Calculated properties

β-Ga2O3, Zn at an interstitial site, charge +2, no free-carrier scattering, 1e20 defects/cm³ / HSE06 (partly with r²SCAN force constants) + T-matrix and Boltzmann transport (remark: the same calculation in r2SCAN missed its lab check on dopants that give free carriers; the defect's scattering is probably a little low) / mean phonon-defect scattering rate from the force-constant change alone (1.5 THz): 8.9 ns⁻¹ / mean phonon-defect scattering rate from the force-constant change alone (2 THz): 54 ns⁻¹ / mean phonon-defect scattering rate from the force-constant change alone (3 THz): 180 ns⁻¹ / mean phonon-defect scattering rate from the force-constant change alone (4 THz): 140 ns⁻¹ / mean phonon-defect scattering rate from the force-constant change alone (6 THz): 150 ns⁻¹